rVV10 predicts that HgGe2Br6 (space group P-3m1) has a bulk modulus K of 22 GPa.
MACE-MPA-0 (machine-learned potential) predicts that InGa₃Al₂P₆ (space group Cm) has a bulk modulus K of 83 GPa.
MACE-MPA-0 (machine-learned potential) gives HfZrSn2O8 (space group P-4m2) a bulk modulus K of 153 GPa.
RPBE predicts that Mo has a bulk modulus K of 258 GPa. Experimentally, it has a bulk modulus of 273 GPa (bcc).
DFT-PBE predicts that CsSe₂O₆ (space group Fd3̄m) has a bulk modulus K of 109 GPa.
PBE+D3(BJ) gives MoSSe (space group P-3m1) a bulk modulus K of 56 GPa.
GFN1-xTB (tight binding) gives PbSe (space group Fm3̄m) (pressure: 4 GPa) a bulk modulus K of 111 GPa. As measured, PbSe (clausthalite, Fm-3m) at ambient pressure has a bulk modulus of 54 GPa.
SevenNet-0 (machine-learned potential) predicts that ordered ZnTe₀.₇₅Se₀.₂₅ (space group Pm3̄m) has a bulk modulus K of 54 GPa.
DFT (r2SCAN) predicts that ZnGeAs2 (space group P-4m2) has a bulk modulus K of 71 GPa.
MACE-MPA-0 (machine-learned potential) gives CrFe2B3 (space group Amm2) a bulk modulus K of 233 GPa.
DFT-PBEsol gives AlAs (space group Pa-3) a bulk modulus K of 72 GPa. In experiments on AlAs (zincblende, F-43m), the bulk modulus is 77 GPa.
GFN1-xTB (tight binding) predicts that ordered Ge₀.₂Si₀.₈C (space group I4̄m2) has a bulk modulus K of 197 GPa.
DFT-PBEsol gives ordered Sn₀.₁₂₅Si₀.₈₇₅ (space group P4̄3m) (lattice parameters set to Si₇Ge values) a bulk modulus K of 107 GPa.
SevenNet-l3i5 (machine-learned potential) gives SiTa (space group P6₃/mmc) (remark: doubtful: it relaxed to a cell whose proportions differ from the given one's by over 8%) a bulk modulus K of 180 GPa.
DFT (r2SCAN) gives wurtzite CdTe a bulk modulus K of 40 GPa. When CdTe (phase not stated) is measured, the bulk modulus is 42.4 GPa (298 K, adiabatic, from measured elastic constants).
PET-MAD-S 1.6 (machine-learned potential) predicts that YScIn₂N₄ (space group Pmmm) has a bulk modulus K of 185 GPa.
DFT-PBE gives ordered In₀.₅Ga₀.₅Sb (space group Pmc2₁) a bulk modulus K of 40 GPa.
MACE-MPA-0 (machine-learned potential) predicts that YLaSi₂O₇ (space group C2) has a bulk modulus K of 121 GPa.
MACE-MPA-0 (machine-learned potential) predicts that Li₄In₂GaSb (space group R3̄m) has a bulk modulus K of 30 GPa.
PET-OMAD-S (machine-learned potential) gives Nb₆WC₂P₅ (space group P3m1) a bulk modulus K of 210 GPa.
SevenNet-l3i5 (machine-learned potential) gives Sn₂CdS₃ (space group P3̄m1) a bulk modulus K of 62 GPa.
SevenNet-l3i5 (machine-learned potential) gives Na₂GaAlO₄ (space group C2/m) a bulk modulus K of 130 GPa.
PET-MAD-S 1.6+D3(BJ) (machine-learned potential) predicts that Pt₃S₂Se₄ (space group C2/m) (remark: doubtful: it relaxed to a cell whose proportions differ from the given one's by over 8%) has a bulk modulus K of 46 GPa.
DFT-PBE predicts that Mg₄S₂SeTe (space group P3m1) has a bulk modulus K of 45 GPa.
DFT-PBEsol gives ilmenite-type ZnSnO₃ a bulk modulus K of 162 GPa.
PET-OMat-S (machine-learned potential) gives Ti₅MoC₆ (space group C2/m) a bulk modulus K of 265 GPa.
MACE-MPA-0 (machine-learned potential) gives Ag₂CoSn (space group Pmm2) a bulk modulus K of 92 GPa.
DFT-PBE gives CaPdBr₆ (space group R3̄) a bulk modulus K of 20 GPa.
PET-OMat-S (machine-learned potential) predicts that Zr2FeNi3 (space group R-3m) has a bulk modulus K of 127 GPa.
PET-OMat-S (machine-learned potential) gives CdAg₆Cl₈ (space group Fm3̄m) a bulk modulus K of 34 GPa.
SevenNet-l3i5 (machine-learned potential) predicts that W₂MoN₃ (space group P6̄m2) has a bulk modulus K of 377 GPa.
PET-MAD-S 1.6 (machine-learned potential) gives Zn₃CdS₃Se (space group Amm2) a bulk modulus K of 66 GPa.